Computed values

Q: What does LAK on r2SCAN geometries give for β-phase Ga2O3 (C2/m) doped on O sites to S/(S + O) = 1.11 at.% (6.3×10²⁰ S atoms/cm³) (periodic array of neutral dopants, site next to 3 Ga (1 tetrahedral), undoped r2SCAN lattice, no SOC) (remark: not checked against measurements)?
A: The calculated mean energy of the in-gap dopant band (VBM = 0) is 0.30 eV, the calculated minimum energy E_min of the impurity-derived gap states (vs. VBM) is 0.18 eV, the calculated high-energy edge of the impurity band in the forbidden gap, measured from the top of the valence band is 0.43 eV, the occupied fraction of the impurity-derived gap states is 100 %, the percentage sulfur character of the dopant-induced band in the gap is 29 % and the contribution from the neighbours of S to the impurity band in the band gap is 6 %.

Task: estimate the DFT (r2SCAN) result for β-phase Ga2O3 (C2/m) doped on Ga sites to La/(La + Ga) = 1.67 at.% (6.3×10²⁰ La atoms/cm³) (neutral dopant in a periodic supercell, site coordinated by 6 O, undoped r2SCAN lattice parameters, without SOC) (remark: not checked against measurements).
Answer: calculated mean energy of the in-gap dopant band (VBM = 0) 0.07 eV, calculated minimum energy E_min of the impurity-derived gap states (vs. VBM) 0.06 eV, calculated high-energy edge of the impurity band in the forbidden gap, measured from the top of the valence band 0.10 eV, occupied fraction of the impurity-derived gap states 100 %, percentage lanthanum character of the dopant-induced band in the gap 6 % and contribution from the neighbours of La to the impurity band in the band gap 44 %